Calculated properties

tetragonal SiTe4Zn2 in No. 121 was studied in r²SCAN+rVV10, where its density equals 5.33 g/cm³, its energy above competing phases equals 13 meV/atom and its cohesive energy equals 2.93 eV/atom. Within r²SCAN, orthorhombic PtTh in No. 63 is found to have a density of 14.37 g/cm³, an energy above competing phases of -135 meV/atom, a cohesive energy of 7.12 eV/atom and a states at Fermi level of 0.61 per eV per atom. ThNi2Al in Pmma was studied in r²SCAN, where its density equals 9.00 g/cm³, its energy above competing phases equals 48 meV/atom, its cohesive energy equals 5.23 eV/atom and its states at Fermi level equals 0.62 per eV per atom. Within r²SCAN+U, trigonal Mn3Nb6O11 in No. 164 is found to have a density of 6.08 g/cm³ and an energy above competing phases of -39 meV/atom. rhombohedral yttrium(III) sulfide in No. 167 was studied in r²SCAN, where its density equals 3.58 g/cm³, its energy above competing phases equals 20 meV/atom and its cohesive energy equals 5.81 eV/atom. Experimentally, Y2S3 (P21/m) has a cohesive energy of 5.91 eV per atom (heats of formation). Experimentally, Y2S3 (δ, P21/m) has a density of 3.87 g/cm³. hexagonal InNiTh in No. 189 was studied in r²SCAN+rVV10, where its density equals 10.62 g/cm³, its energy above competing phases equals -31 meV/atom, its cohesive energy equals 5.16 eV/atom and its states at Fermi level equals 0.49 per eV per atom. orthorhombic AsCs4H in No. 47 was studied in HSE06, where its density equals 2.63 g/cm³ and its energy above competing phases equals 338 meV/atom. tetragonal ordered PbZr0.5Ti0.5O3 in No. 99 was studied in r²SCAN, where its density equals 7.83 g/cm³, its energy above competing phases equals 19 meV/atom and its cohesive energy equals 5.91 eV/atom. orthorhombic Br2Ca3Si in No. 71 was studied in r²SCAN+rVV10, where its density equals 3.00 g/cm³, its energy above competing phases equals 18 meV/atom and its cohesive energy equals 3.82 eV/atom. tetragonal Pb8Te in No. 139 was studied in r²SCAN, where its density equals 10.56 g/cm³, its energy above competing phases equals 105 meV/atom, its cohesive energy equals 2.76 eV/atom and its states at Fermi level equals 0.53 per eV per atom. monoclinic Al9Rh2 in No. 14 was studied in r²SCAN, where its density equals 4.25 g/cm³, its energy above competing phases equals -5 meV/atom, its cohesive energy equals 4.45 eV/atom and its states at Fermi level equals 0.20 per eV per atom. Within r²SCAN, trigonal HfSe6Zr2 in No. 164 is found to have a density of 5.75 g/cm³, an energy above competing phases of 1 meV/atom and a cohesive energy of 5.23 eV/atom.